Calculated properties

At the r²SCAN level, the W5Mo7(100) surface [C2/m, no. 12] (d_slab = 6.7 Å) shows a specific surface energy of 3.34 J/m2.
At the r²SCAN level, the (101) surface of V8W [I4/mmm] (11.3 Å film) shows a specific surface energy of 2.84 J/m2.